{"formula": "WZrSe2Te2", "sg": "P3m1", "case": "on the lattice of WReSe2Te2", "xc": "rev-vdW-DF2", "density of states N(E) averaged over approximately E_F ± 0.4 eV [states/eV per atom]": 0.511}
{"formula": "TaMoSe4", "case": "free-standing 2D crystal, +1.2% biaxial strain in its plane", "xc": "GGA-PBEsol", "work function Φ [eV]": 5.50}
{"formula": "Pt2Ni2SiGe3", "sg": "#6", "case": "-1.5% biaxial strain in the (001) plane", "xc": "GGA-PBEsol", "maximum distance from Ge to its first-shell neighbors [Å]": 2.735, "ε_⊥ (normal to the (001) plane) [%]": 1.784}
{"formula": "InBiS2", "sg": "#187", "xc": "GGA-PBEsol", "lattice parameter a [Å]": 3.824, "unit-cell edge length c [Å]": 8.798, "mass per unit volume [g/cm³]": 5.781, "mean nearest-neighbour (NN) spacing [Å]": 2.705, "minimum distance from Bi to its nearest neighbors [Å]": 2.803, "maximum distance from Bi to its first-shell neighbors [Å]": 2.803}
{"formula": "ZrSnS2Se2", "sg": "P3m1", "xc": "PET-OMat-S+D3(BJ) (machine-learned potential)", "ΔH_f [eV per atom]": -0.97}
{"formula": "CoNiSi", "sg": "#156", "xc": "GGA-PBEsol", "ΔH_f [eV per atom]": -0.54}
{"formula": "CdHgSTe", "sg": "#160", "xc": "GGA-PBEsol", "ΔH_f [eV per atom]": -0.27}
{"formula": "MgZn3O4", "sg": "#156", "case": "-3.6% biaxial strain in the (0001) plane", "xc": "RPBE", "remark": "doubtful: the differences between the cells may be largely numerical noise or rounding", "direction-averaged hole mass m_h (harmonic mean) [m0]": 0.863}
{"formula": "SrNi2Ge2", "sg": "#139", "xc": "revTPSS", "density of states N(E) averaged over approximately E_F ± 0.2 eV [states/eV per atom]": 0.638}
{"formula": "ErPrCo2Si4", "sg": "#71", "xc": "GGA-PBE", "lattice parameter a [Å]": 4.087, "lattice parameter b [Å]": 8.477, "unit-cell edge length c [Å]": 15.62}
{"formula": "CaAl2Si2", "sg": "#164", "case": "+3% biaxial strain in the (0001) plane", "xc": "SevenNet-0 (machine-learned potential)", "E_strain [meV per atom]": 8.210, "average in-plane stress (σ_xx + σ_yy)/2 (tensile > 0) [GPa]": 2.033}
{"formula": "Ta2O5", "sg": "#139", "xc": "GGA-PBE", "CBM effective mass [m0]": 0.41}
{"formula": "Ni12HgAl3", "sg": "P4/mmm", "xc": "GGA-PBEsol", "remark": "doubtful: it includes the strain energy of another functional's geometry", "ΔH_f [eV per atom]": -0.28}
{"formula": "Cu2ZnSnSe4", "sg": "#38", "xc": "PBE+D3", "remark": "doubtful: it includes the strain energy of another functional's geometry", "configurational energy (I-42m ordering taken as zero) [meV per atom]": 31.62}
{"formula": "WMoSe2Te2", "sg": "P-6m2", "case": "+2.4% biaxial strain in the (0001) plane", "xc": "rev-vdW-DF2", "remark": "doubtful", "E_strain [meV per atom]": 14.07}
{"formula": "Mg5HgO6", "sg": "C2/m", "xc": "GGA-PBE", "mass per unit volume [g/cm³]": 5.438, "mean nearest-neighbour (NN) spacing [Å]": 2.101, "lattice parameter a [Å]": 13.50, "lattice parameter b [Å]": 3.098, "unit-cell edge length c [Å]": 6.277, "lattice parameter β (conventional cell) [deg]": 103.5}
{"formula": "KSrHfBiO6", "sg": "#216", "case": "-0.75% biaxial strain in the (111) plane", "xc": "PET-OMat-S+D3(BJ) (machine-learned potential)", "E_strain [meV per atom]": 1.248, "average in-plane stress (σ_xx + σ_yy)/2 (tensile > 0) [GPa]": -1.882}
{"formula": "Rb2PtC2", "sg": "#164", "case": "on the lattice of Cs2PtC2", "xc": "r²SCAN", "mean nearest-neighbour (NN) spacing [Å]": 2.235, "average Rb-site bond length (15 nearest neighbors) [Å]": 3.813}
{"formula": "FeNiCl4", "sg": "#12", "xc": "rev-vdW-DF2", "ΔH_f [eV per atom]": -0.79}
{"formula": "Zr2Si4C3Ge3", "sg": "#156", "xc": "rev-vdW-DF2", "mass per unit volume [g/cm³]": 4.616, "mean nearest-neighbour (NN) spacing [Å]": 2.116, "lattice parameter a [Å]": 3.365, "unit-cell edge length c [Å]": 20.12, "mean distance between the Zr site and its first-shell neighbors [Å]": 2.103}
{"formula": "In2Ga2SeTe3", "sg": "#25", "case": "+4.5% shear strain between [001] and [100]", "xc": "GGA-PBE", "density of states N(E) averaged over approximately E_F ± 0.2 eV [states/eV per atom]": 0.425}
{"formula": "orthorhombic PtSi", "sg": "#62", "xc": "GGA-PBEsol", "density of states N(E) averaged over approximately E_F ± 0.4 eV [states/eV per atom]": 0.252}
{"formula": "Ce3ZrO8", "sg": "#12", "case": "-1.5% biaxial strain in the (100) plane", "xc": "GGA-PBEsol", "maximum distance from O to its first-shell neighbors [Å]": 2.752, "ε_⊥ (normal to the (100) plane) [%]": 1.777}
{"formula": "SbBP2", "sg": "#156", "case": "at 3 GPa", "xc": "rev-vdW-DF2", "lattice parameter a [Å]": 3.331, "unit-cell edge length c [Å]": 22.88, "mass per unit volume [g/cm³]": 4.407, "mean nearest-neighbour (NN) spacing [Å]": 2.201, "minimum distance from P to its nearest neighbors [Å]": 1.923, "maximum distance from P to its first-shell neighbors [Å]": 2.570}
{"formula": "CoCuGeSi", "sg": "Pm", "case": "+1.6% uniaxial strain along [010], other dimensions held", "xc": "GGA-PBEsol", "mean nearest-neighbour (NN) spacing [Å]": 2.318, "minimum distance from Ge to its nearest neighbors [Å]": 2.321, "maximum distance from Ge to its first-shell neighbors [Å]": 2.788}
{"formula": "TaSbS5", "sg": "I4mm", "case": "at 20 GPa", "xc": "optB88-vdW", "density of states N(E) averaged over approximately E_F ± 0.2 eV [states/eV per atom]": 0.545}
{"formula": "GeSn2S2Se4", "sg": "P3m1", "xc": "rev-vdW-DF2", "ΔH_f [eV per atom]": -0.31}
{"formula": "Ca2ZrSnO6", "sg": "#123", "xc": "GW (G0W0 from PBE)", "calculated lowest direct band-gap energy E_dir [eV]": 4.474}
{"formula": "Cd2SeTe", "sg": "#160", "xc": "Stillinger-Weber (force field)", "V/N [A^3/atom]": 30.7}
{"formula": "NiAs-type CrTe", "xc": "LDA", "density of states N(E) averaged over approximately E_F ± 0.2 eV [states/eV per atom]": 0.651, "spin polarization near the Fermi level [%]": 38.01, "largest single-site spin moment (m_max) [Bohr magnetons]": 3.277, "measured": "ordered moment = 2.45 μB (NiAs type, for Cr)"}
{"formula": "ScBi2FeO6", "sg": "#146", "case": "+1% biaxial strain in the (0001) plane", "xc": "GGA-PBEsol", "ε_⊥ (normal to the (0001) plane) [%]": -0.847}
{"formula": "P-AuBr", "case": "-2% uniaxial strain along [100]", "xc": "PBE+D3(BJ)", "lowest zone-centre optic mode frequency (negative when imaginary) [cm⁻¹]": 21.22, "average high-frequency dielectric constant": 6.407, "n_avg (long-wavelength limit, mean over directions)": 2.531}